First-principles data

Formula  System  Theory  Remark  log₁₀ of the equilibrium fractional surface coverage of the undissociated molecule at 250 °C, reactions excluded
a-SiO2 with a surface OH coverage of 4.1 per nm²  butylsilane adsorbed, 1.45 nm² periodic slab, gas held at 10 Pa  transition-state theory on HSE06-D3(BJ)//r2SCAN+rVV10  not checked against measurements; one patch of a glass that a learned potential made; the slab has a lower form  -6.0
amorphous Si3N4 with 4.3 NH2 and 4.3 NH per nm²  dichlorobis(cyclopentadienyl)hafnium adsorbed on a full inhibitor layer of acetic acid (bound by AcOH + NH2* → C2H3O2* + NH3; 4.3 per nm²), 1.16 nm² cell, gas at 10 Pa  transition-state theory on r2SCAN+rVV10  not checked against measurements; one patch of a glass that a learned potential made; the slab has a lower form; with estimated vibrations  -5.8
bare W(110)  Mo(CO)6 adsorbed on a full inhibitor layer of aniline (bound by aniline → C6H6N* + ½ H2; 2.0 per nm²), 1.48 nm² cell, gas at 10 Pa  transition-state theory on optB88-vdW//r2SCAN+rVV10  not checked against measurements; with estimated vibrations  -8.7
bare TiN(100) slab  (2,4-dimethylpentadienyl)(ethylcyclopentadienyl)ruthenium adsorbed on a full inhibitor layer of acetic acid (bound by AcOH → C2H3O2* + ½ H2; 5.6 per nm²), 1.78 nm² periodic slab, gas held at 10 Pa  transition-state theory on r2SCAN+rVV10  not checked against measurements; its electronic state is in doubt; with estimated vibrations  -9.8